Computed values

Compound & Space group & Case & Method & Remark & Result \\
\hline
alpha-Al2O3 & R-3c & N on O's site, neutral, 1 unpaired electron, 1e20 defects/cm³, averaged over directions & PBEsol (partly with r2SCAN force constants) + T-matrix and Boltzmann transport & the same calculation in r2SCAN missed its lab check; leaves out scattering by the defect's spin or reorientation & lattice thermal conductivity κ$_{L}$ at 300 K in the mass-only approximation for defect scattering 36.4 W/(m K); lattice thermal conductivity at 300 K with defect scattering from force-constant changes only 35.3 W/(m K) \\
low-density amorphous structure of InGaZnO$_{4}$ at 4.75 grams per cubic centimetre & - & O atom (bonded to 3 In; 2.68 Å from the defect) at interstitial H (charge -1; as H on metal; nearest metals Ga at 1.7 Å, In at 2.0 Å, In at 2.4 Å, In at 3.2 Å and Ga at 3.4 Å) & LAK on r2SCAN geometries & such values missed their lab check; a learned potential made the glass; usually not the lowest form at this charge & NQCC C_Q for ¹⁷O 3.36 MHz \\
clean tungsten (110) surface & - & bis(cyclopentadienyl)dihydridomolybdenum adsorbed, in-plane cell area 1.13 nm² & transition-state theory on rev-vdW-DF2//r2SCAN+rVV10 & this method missed its lab check on desorption; the adsorbed molecule has a nearly broken bond & Arrhenius E$_{a}$ for molecular desorption at 250 °C 4.92 eV; log10 of the rate constant for non-dissociative desorption in s⁻¹ at 150 °C -40.1; log10 of the rate constant for non-dissociative desorption in s⁻¹ at 250 °C -28.9; log10 of the rate constant for non-dissociative desorption in s⁻¹ at 350 °C -21.3; log10 of the rate constant for non-dissociative desorption in s⁻¹ at 450 °C -15.9 \\
Co(PF$_{3}$)$_{2}$(a) → Co(PF$_{3}$)(a) + PF$_{3}$(a) at the Si-terminated CoSi$_{2}$(111) surface & - & - & harmonic transition-state theory on RPBE//rev-vdW-DF2 & - & 200 °C forward rate constant, log10(k/s⁻¹) 4.8; 300 °C forward rate constant, log10(k/s⁻¹) 6.2; 400 °C forward rate constant, log10(k/s⁻¹) 7.2; 300 °C reverse rate constant per site at unit coverages, log10(k/s⁻¹) -1.4 \\
tetragonal polymorph of ZrO$_{2}$ (P42/nmc) with 6.25% of its cation sites taken by Y and 6.25% by Nb & - & epitaxial constraint: polar phase (001), biaxial strain -2%, orientation of lowest energy for this phase, 1 SQS, Zr$_{28}$Y$_{2}$Nb$_{2}$O$_{64}$ & LDA & the same calculation in r2SCAN+rVV10 missed its lab check & energy relative to the polar o-phase (Pca2_1) film -18.9 meV per formula unit \\
product adduct in the gas-phase ligand-exchange reaction of ZrCl$_{4}$ with AlI$_{3}$ to give ZrCl$_{3}$I and AlClI$_{2}$ & - & spin multiplicity 1 & ωB97X-D3(BJ) & - & length of the Zr–Cl bond that is cleaved in the reaction 2.70 Å; bond order (Mayer) of the Zr–Cl bond broken on going from reactants to products 0.44; length of the Al–I bond that is cleaved in the reaction 4.97 Å; bond order (Mayer) of the Al–I bond broken on going from reactants to products 0.00; Zr–I separation for the bond created by the reaction 2.65 Å; Zr-I Mayer bond order (bond formed by the reaction) 1.26 \\
m-hafnium dioxide & - & pair made of interstitial O and a H interstitial defect (O$_{\mathrm{i}}$–H$_{\mathrm{i}}$), charge 0, spin 1/2, about C1 symmetry, nucleus: Hf with 7 O at 2.03 to 2.26 Å, 2.19 Å from the atom with the most spin & PBEsol on HSE06 geometries & this charge is never the stable one & ∫(ρ↑ − ρ↓) dV over the atom's Voronoi cell -0.009 electrons \\
a shorted capacitor of wurtzite Al0.67Sc0.33N (0001) between N-ended TiN(111) electrodes & - & 8 cation planes thick, ordered alloy with zigzag chains of the rarer cation, rock-salt TiN strained to fit the film, abrupt single-domain model, at the interface that the polarization points toward & r2SCAN+rVV10 & not checked against measurements; the electrode is strained by up to 5.6% & number of contacts per unit area between film Al and electrode N atoms 3.6 per nm²; length of the shortest contact between aluminum in the film and nitrogen in the electrode 1.97 Å; mean separation of film Al and electrode N atoms in contact across the interface 1.97 Å; number of contacts per unit area between film Sc and electrode N atoms 10.9 per nm²; length of the shortest contact between scandium in the film and nitrogen in the electrode 2.37 Å; mean separation of film Sc and electrode N atoms in contact across the interface 2.39 Å \\
gas-phase DEA reaction VO$_{2}$ + e⁻ → VO⁻ + O & - & - & ωB97M-V//ωB97X-D3(BJ) & not checked against measurements & thermochemical threshold at 0 K 4.21 eV \\
CH$_{2}$FCN → CH$_{2}$F + CN (gas phase) & - & parent molecule: fluoroacetonitrile & B2GP-PLYP-D3(BJ)//ωB97X-D3(BJ) & not checked against measurements & energy required to break the bond at T = 0 K 5.07 eV \\
Gd-doped wurtzite AlN with Gd on 16.7% of cation sites & - & (0001) film under -3% biaxial strain, one quasirandom Al$_{40}$Gd$_{8}$N$_{48}$ supercell, lowest of the unconstrained polarization-reversal paths found, 48 f.u. reversed & LDA & not checked against measurements & polarisation switching barrier 67.8 meV per formula unit \\
Hf(CH3NCH2)(N(CH3)2) adsorbed on Hf/N-terminated HfN(100) & - & - & r2SCAN+rVV10//rev-vdW-DF2 & the same calculation in rev-vdW-DF2 missed its lab check; the program warned about an electronic state & formation energy w.r.t. Hf(s) + CH$_{4}$(g) + NH$_{3}$(g) + H$_{2}$(g) 1.78 eV \\
Si(100)-(2×1), with one H on each dimer atom versus amorphous SiO2 with 4.1 OH per nm² & - & initial uptake of MoCl5 after the inhibitor butylphosphonic acid (100 Pa; a full layer wherever it stays), precursor at 10 Pa & transition-state theory on optB88-vdW//r2SCAN+rVV10 (no better than guessing on published processes) & r2SCAN+rVV10 missed its lab check on sticking probabilities; first steps on ideal surfaces, not a film's selectivity; one patch of a glass that a learned potential made; the slab has a lower form; this approach missed its lab check on selectivity; uptake on SiO2 is rough & log10 of the uptake rate on hydrogen-terminated silicon relative to SiO$_{2}$ at 250 °C -19.1; log10 of the uptake rate on hydrogen-terminated silicon relative to SiO$_{2}$ at 400 °C -14.8; log10 of the uptake rate on hydrogen-terminated silicon relative to SiO$_{2}$ at 550 °C -12.0 \\
the aqueous cleavage of the Si-H bond of Si(NH2)3-H (a cluster model of hydrogen-rich nitride or polysilazane) by OH⁻ & - & 3 further explicit waters, etchant at 1 mol/L, associative path & ωB97M-V/C-PCM//B3LYP-D4 & this method missed its lab check & G(product complex) − G(separated reactants) at 25 °C -74.6 kJ/mol \\
HCHO on Co/Si-terminated CoSi(100) & - & - & optB88-vdW//rev-vdW-DF2 & the same calculation in rev-vdW-DF2 missed its lab check on binding energies & adsorption free energy in the harmonic approximation at 200 °C and 10 Pa -0.17 eV; adsorption free energy in the harmonic approximation at 300 °C and 10 Pa 0.09 eV; adsorption free energy in the harmonic approximation at 400 °C and 10 Pa 0.34 eV \\
bilayer-stepped 4H-SiC(000$\bar{1}$), otherwise H-saturated & - & reaction F* + H* → HF(g) (recombinative desorption) at an atom of a step's edge and the lower terrace's nearest (Si-F and C-H), in-plane supercell area 2.62 nm² & transition-state theory on r2SCAN+rVV10 & this method missed its lab check on barriers; a state with two lone dangling bonds may have a lower, spin-polarized form; the products lie above the transition state; the saddle may be that of another motion & log10[k(1100 °C)/s⁻¹] -3.4; log10[k(1350 °C)/s⁻¹] -0.7; log10[k(1600 °C)/s⁻¹] 1.3 \\
Zn/Nb co-doped zinc-blende GaN (16.7% Zn and 8.33% Nb, as fractions of cation sites) & - & fully relaxed, single Ga$_{36}$Zn$_{8}$Nb$_{4}$N$_{48}$ SQS & HSE06 on r2SCAN+rVV10 geometries & not checked against measurements & valence-band-edge shift from the wurtzite phase, referenced to the anions 0.28 eV; CBM offset from the wurtzite phase with alignment at the anions -0.48 eV \\
gas-phase DEA reaction WCl$_{4}$ + e⁻ → WCl$_{3}$⁻ + Cl & - & - & B2GP-PLYP-D3(BJ)//ωB97X-D3(BJ) & not checked against measurements & thermochemical threshold at 0 K 2.17 eV \\
TiN (100), bare & - & reaction [C4H9O3P]H* + MoO2Cl2 → [C4H9O3P]MoOCl2(OH)* at a full inhibitor layer of butylphosphonic acid (bound by BuPO3H2 → PC4H10O3* + ½ H2; 5.6 per nm²), in-plane cell area 1.78 nm² & optB88-vdW//r2SCAN+rVV10 & not checked against measurements; a higher saddle may lie on the way & apparent barrier (transition state vs. separated reactants) 2.09 eV; activation energy E$_{a}$ referenced to the adsorbed state 2.66 eV \\
reaction HiPr-amd* → iPr-amd* + H* on Al/Co-terminated CoAl(110) & - & HiPr-amd: N,N'-diisopropylacetamidine, iPr-amd: N,N'-diisopropylacetamidinate & harmonic transition-state theory on RPBE//rev-vdW-DF2 & the program warned about an electronic state; the reactant is unbound in this method, so this means little & 200 °C forward rate constant, log10(k/s⁻¹) 6.6; 300 °C forward rate constant, log10(k/s⁻¹) 7.8; 400 °C forward rate constant, log10(k/s⁻¹) 8.6 \\
zinc-blende SiGe & F-43m & Cd on Si's site, an ordered alloy, net spin 2 μB at charge 0 and 1 μB at charge -1 & HISS & the spin is unsure; such values missed their lab check & vertical emission energy for radiative electron capture at charge state 0 0.79 eV; vertical electron photoionization energy of the defect in charge state -1 1.08 eV; E$_{em}$ for hole capture at q = -1 (vertical, if radiative) 0.27 eV; vertical optical transition energy for hole ionization at q = 0 0.56 eV \\
Mo(110), with half a layer of O in threefold hollows (2×1) & - & inhibitor layer of (dimethylamino)trimethylsilane (bound by SiMe3(NMe2) → SiC3H9* + C2H6N*), 1.82 nm² cell & rev-vdW-DF2//r2SCAN+rVV10 & r2SCAN+rVV10 missed its lab check on layers' densities and losses; sensitive to the site & saturation density of molecules, until sites are exhausted or further molecules bind over 0.6 eV more weakly than the first 1.1 molecules per nm² \\
otherwise clean Si$_{0.25}$Ge$_{0.75}$(001)-(2×1) coherently strained to Si (−3.0% strain) & - & reaction H* + H* → H2(g) (recombinative desorption) at the two atoms of one dimer (Si-H and Si-H), in-plane supercell area 2.36 nm² & transition-state theory on RPBE//r2SCAN+rVV10 & r2SCAN+rVV10 missed its lab check on barriers; one random arrangement of the alloy & log10[k(300 °C)/s⁻¹] -5.8; log10[k(400 °C)/s⁻¹] -2.9; log10[k(500 °C)/s⁻¹] -0.8 \\
amorphous indium gallium zinc oxide with an atomic ratio of In:Ga:Zn = 1:1:2 & - & O atom (bonded to 1 In and 3 Zn; 3.13 Å from the defect) at an O vacancy holding one H (charge +1; as H on metal; the missing O was bonded to 1 In, 1 Ga and 2 Zn; nearest metals Zn at 1.9 Å, Zn at 1.9 Å, In at 2.3 Å, Ga at 2.9 Å and Ga at 3.6 Å) & r2SCAN & such values missed their lab check; a learned potential made the glass & NQCC C_Q for ¹⁷O 2.21 MHz; electric field gradient asymmetry parameter 0.54 \\